Calculations on CsSmGeS4 in P2_12_12_1 with r2SCAN+rVV10 shifted to the HSE06 gap (remark: 4f levels left out) yield a threshold energy for direct absorption of 1 per micrometer of 3.66 eV, a calculated optical absorption onset relative to E_g of 0.21 eV, a threshold energy for direct absorption of 10 per micrometer of 4.18 eV, a linear absorption coefficient (direct transitions, 589 nm) of 0.00 per μm and an ideal solar cell efficiency η (thickness L = 0.5 μm, direct absorption) of 0.7 %.
With r2SCAN+rVV10 shifted to the HSE06 gap, we obtain for CaHgBr2 in R-3m a threshold energy for direct absorption of 1 per micrometer of 4.09 eV, a calculated optical absorption onset relative to E_g of 0.34 eV, a threshold energy for direct absorption of 10 per micrometer of 4.17 eV, a linear absorption coefficient (direct transitions, 589 nm) of 0.00 per μm and an ideal solar cell efficiency η (thickness L = 0.5 μm, direct absorption) of 0.0 %.
Calculations on potassium titanium oxide (K6Ti2O7) in P2_1/c with r2SCAN shifted to the HSE06 gap yield a threshold energy for direct absorption of 1 per micrometer of 5.73 eV, a calculated optical absorption onset relative to E_g of 0.70 eV, a threshold energy for direct absorption of 10 per micrometer of 6.07 eV, a linear absorption coefficient (direct transitions, 589 nm) of 0.00 per μm and an ideal solar cell efficiency η (thickness L = 0.5 μm, direct absorption) of 0.0 %.
With r2SCAN+rVV10 shifted to the HSE06 gap, we obtain for NpBr2F in R3m a threshold energy for direct absorption of 1 per micrometer of 3.37 eV, a calculated optical absorption onset relative to E_g of 0.10 eV, a threshold energy for direct absorption of 10 per micrometer of 3.39 eV, a linear absorption coefficient (direct transitions, 589 nm) of 0.00 per μm and an ideal solar cell efficiency η (thickness L = 0.5 μm, direct absorption) of 1.8 %.
With r2SCAN+U shifted to the HSE06 gap, we obtain for CrSi4O10 in P-1 a threshold energy for direct absorption of 1 per micrometer of 3.75 eV, a calculated optical absorption onset relative to E_g of 0.03 eV, a threshold energy for direct absorption of 10 per micrometer of 5.18 eV, a linear absorption coefficient (direct transitions, 589 nm) of 0.00 per μm and an ideal solar cell efficiency η (thickness L = 0.5 μm, direct absorption) of 0.3 %.
Calculations on Rb2TlCd2F7 in I4/mmm with r2SCAN shifted to the HSE06 gap yield a threshold energy for direct absorption of 1 per micrometer of 6.27 eV, a calculated optical absorption onset relative to E_g of 0.56 eV, a threshold energy for direct absorption of 10 per micrometer of 6.34 eV, a linear absorption coefficient (direct transitions, 589 nm) of 0.00 per μm and an ideal solar cell efficiency η (thickness L = 0.5 μm, direct absorption) of 0.0 %.
With r2SCAN shifted to the HSE06 gap, we obtain for lead actinium tantalum oxide (PbAcTaO6) in P-31c a threshold energy for direct absorption of 1 per micrometer of 3.69 eV, a calculated optical absorption onset relative to E_g of 0.18 eV, a threshold energy for direct absorption of 10 per micrometer of 4.25 eV, a linear absorption coefficient (direct transitions, 589 nm) of 0.00 per μm and an ideal solar cell efficiency η (thickness L = 0.5 μm, direct absorption) of 0.7 %.
Calculations on CaMnO(BO3) in Pnma with r2SCAN+U shifted to the HSE06 gap yield a threshold energy for direct absorption of 1 per micrometer of 3.73 eV, a calculated optical absorption onset relative to E_g of 0.27 eV, a threshold energy for direct absorption of 10 per micrometer of 4.17 eV, a linear absorption coefficient (direct transitions, 589 nm) of 0.00 per μm and an ideal solar cell efficiency η (thickness L = 0.5 μm, direct absorption) of 0.5 %.
Calculations on Rb2FeCl2F2 in C2/m with r2SCAN+U shifted to the HSE06 gap yield a threshold energy for direct absorption of 1 per micrometer of 4.59 eV, a calculated optical absorption onset relative to E_g of 0.40 eV, a threshold energy for direct absorption of 10 per micrometer of 6.44 eV, a linear absorption coefficient (direct transitions, 589 nm) of 0.00 per μm and an ideal solar cell efficiency η (thickness L = 0.5 μm, direct absorption) of 0.0 %.
Calculations on C5H13NO7 in P2_1 with r2SCAN+rVV10 shifted to the HSE06 gap yield a threshold energy for direct absorption of 1 per micrometer of 6.47 eV, a calculated optical absorption onset relative to E_g of 0.14 eV, a threshold energy for direct absorption of 10 per micrometer of 7.47 eV, a linear absorption coefficient (direct transitions, 589 nm) of 0.00 per μm and an ideal solar cell efficiency η (thickness L = 0.5 μm, direct absorption) of 0.0 %.
With r2SCAN+rVV10 shifted to the HSE06 gap, we obtain for C12H13N5O2 in P-1 a threshold energy for direct absorption of 1 per micrometer of 2.99 eV, a calculated optical absorption onset relative to E_g of 0.22 eV, a threshold energy for direct absorption of 10 per micrometer of 3.06 eV, a linear absorption coefficient (direct transitions, 589 nm) of 0.00 per μm and an ideal solar cell efficiency η (thickness L = 0.5 μm, direct absorption) of 4.9 %.
Calculations on barium yttrium vanadium oxide (Ba2YV3O11) in P2_1/c with r2SCAN shifted to the HSE06 gap yield a threshold energy for direct absorption of 1 per micrometer of 5.13 eV, a calculated optical absorption onset relative to E_g of 0.05 eV, a threshold energy for direct absorption of 10 per micrometer of 5.25 eV, a linear absorption coefficient (direct transitions, 589 nm) of 0.00 per μm and an ideal solar cell efficiency η (thickness L = 0.5 μm, direct absorption) of 0.0 %.
Calculations on BaUO2(PO4)F in P2_1/c with r2SCAN shifted to the HSE06 gap yield a threshold energy for direct absorption of 1 per micrometer of 4.32 eV, a calculated optical absorption onset relative to E_g of 0.05 eV, a threshold energy for direct absorption of 10 per micrometer of 4.52 eV, a linear absorption coefficient (direct transitions, 589 nm) of 0.00 per μm and an ideal solar cell efficiency η (thickness L = 0.5 μm, direct absorption) of 0.0 %.
With r2SCAN shifted to the HSE06 gap, we obtain for MgSe2O7 in P-1 a threshold energy for direct absorption of 1 per micrometer of 5.92 eV, a calculated optical absorption onset relative to E_g of 0.64 eV, a threshold energy for direct absorption of 10 per micrometer of 6.32 eV, a linear absorption coefficient (direct transitions, 589 nm) of 0.00 per μm and an ideal solar cell efficiency η (thickness L = 0.5 μm, direct absorption) of 0.0 %.
With r2SCAN shifted to the HSE06 gap, we obtain for K2GeO2S in C2/m a threshold energy for direct absorption of 1 per micrometer of 4.56 eV, a calculated optical absorption onset relative to E_g of 0.27 eV, a threshold energy for direct absorption of 10 per micrometer of 5.55 eV, a linear absorption coefficient (direct transitions, 589 nm) of 0.00 per μm and an ideal solar cell efficiency η (thickness L = 0.5 μm, direct absorption) of 0.0 %.
With r2SCAN+U+rVV10 shifted to the HSE06 gap, we obtain for CoClF2 in P-1 a threshold energy for direct absorption of 1 per micrometer of 3.32 eV, a calculated optical absorption onset relative to E_g of 0.02 eV, a threshold energy for direct absorption of 10 per micrometer of 7.43 eV, a linear absorption coefficient (direct transitions, 589 nm) of 0.00 per μm and an ideal solar cell efficiency η (thickness L = 0.5 μm, direct absorption) of 1.6 %.